Simulation summary

Within MACE-MPA-0 (machine-learned potential), the (101) surface of CuAl2-type Ta2Ni in I4/mcm (3.8 Å film) is found to have a γ_surf of 2.59 J/m^2.
Within PBE, the (100) surface of hafnium oxide HfO2 in P42/nmc, #137 (film thickness 3.6 Å) is found to have a γ_surf of 0.84 J/m^2.
Within PBEsol, the SiO2 (100) surface in Pna21, #33 (film thickness 10.2 Å) is found to have a γ_surf of 2.04 J/m^2. In the lab, SiO2 (phase not stated) shows a mean surface energy of 0.287 J/m².
Within PBE, the (001) surface of zirconium titanium oxide ZrTiO4 in P21, #4 (film thickness 10.3 Å) is found to have a γ_surf of 2.10 J/m^2.
Within PBEsol, the Ga2NP (11-20) surface in P3m1, #156 (film thickness 5.3 Å) is found to have a γ_surf of 0.68 J/m^2.
the Ag (111) surface (film thickness 9.4 Å) was studied in PBEsol, where its γ_surf equals 1.00 J/m^2. In experiments on Ag (Fm-3m), the mean surface energy is 1.13 J/m² (solid-vapor interface).
Within PBE+D3(BJ), the CuBiOTe (100) surface in P4/nmm, #129 (film thickness 4.0 Å) (remark: doubtful: it includes the strain energy of another functional's geometry) is found to have a γ_surf of 0.63 J/m^2.
Within vdW-DF, the (110) surface of rock-salt TiN in Fm-3m (8.9 Å film) (remark: doubtful: it includes the strain energy of another functional's geometry) is found to have a γ_surf of 2.66 J/m^2.